Computed values

- NH2/H-terminated Si(100)-(2×1) (one of each per dimer, all NH2 on the same side of the dimer row), band of the symmetric Si-N stretch of NH bonded to two Si (mixed with the rock of CH3 bonded to Si; Si-C stretch of CH3 bonded to Si; one mode per cell) at the reacting site after the step N-H* + SiMe3(NMe2) → N-SiMe3* + HNMe2, cell area 1.2 nm²: DFT-PBEsol (remark: not checked against measurements; the product may have lower forms; rough, from few k-points) infrared intensity per cell, sum of the two in-plane polarizations 7.8 km/mol
- (2×2)-O/Ru(0001), 0.25 ML in hcp hollow sites, band of the Mo-O stretch of O bonded to Mo and Ru (one mode per cell) at the reacting site after the step MoO2Cl2 → MoO2Cl* + Cl*, cell area 1.0 nm²: rev-vdW-DF2 (remark: not checked against measurements; the product may have lower forms) out-of-plane IR intensity per cell 0.9 km/mol
- a-SiO2 (4.1 OH/nm²), band of the O-H stretch of OH bonded to Hf (one mode per cell) at the reacting site after the step (O)2Hf(NEtMe)2* + H2O → (O)2Hf(NEtMe)(OH)* + HNEtMe (earlier: Hf(NEtMe)4 binds at O-H and loses NEtMe as HNEtMe, then the grafted group loses NEtMe as HNEtMe to another O-H), cell area 1.5 nm²: r2SCAN+rVV10 (remark: not checked against measurements; one small patch, and a learned potential made the glass; the product may have lower forms) out-of-plane IR intensity per cell 110 km/mol
- (0001)-oriented β-Si3N4 with 6.0 NH2 and 6.0 NH surface species per nm², band of the wag of NH2 bonded to Si (one mode per cell) at the reacting site before the step N-H* + N-Hf(NH2)3* → (N)2Hf(NH2)2* + NH3 (earlier: HfCl4 binds at N-H and loses Cl as HCl, then NH3 replaces the grafted group's Cl with NH2, releasing HCl (three times)), cell area 1.5 nm²: DFT-PBEsol (remark: not checked against measurements; less sure, as it couples to atoms that were held; rough, from few k-points) infrared intensity per cell, sum of the two in-plane polarizations 310 km/mol
- hydroxyl-terminated α-Al2O3(0001) (15.3 μ-OH/nm²), band of the bend of CH bonded to two C (the 9th highest in wavenumber of 9 such; one mode per cell) at the reacting site after the step O-H* + SiPh(OMe)3 → O-SiPh(OMe)2* + MeOH, cell area 1.4 nm²: rev-vdW-DF2 (remark: not checked against measurements; the product may have lower forms) out-of-plane IR intensity per cell 33 km/mol
- bare Ir(111), band of the antisymmetric C-H stretch of CH3 bonded to C (mixed with the symmetric C-H stretch of CH2 bonded to C and Ir; 2 modes per cell) at the reacting site before the step Et* + H* → C2H6 (earlier: C2H6 dissociates at a bond to H), 1.0 nm² cell: DFT-PBEsol (remark: not checked against measurements) out-of-plane IR intensity per cell 6.8 km/mol
- bare molybdenum (110) substrate, band of the Mo-C stretch of CH3 bonded to In and Mo (one mode per cell) at the reacting site after the step InMe3 → InMe2* + Me*, cell area 1.1 nm²: rev-vdW-DF2 (remark: not checked against measurements; the product may have lower forms) out-of-plane IR intensity per cell 4.6 km/mol
- adsorbate-free amorphous InGaZnO4, band of the symmetric C-H stretch of CH3 bonded to two Zn (one mode per cell) at the reacting site after the step AlMe2* → AlMe* + Me* (earlier: AlMe3 monomer dissociates at its bond to Me), cell area 1.2 nm²: rev-vdW-DF2 (remark: not checked against measurements; one small patch, and a learned potential made the glass; the product may have lower forms) out-of-plane IR intensity per cell 0.3 km/mol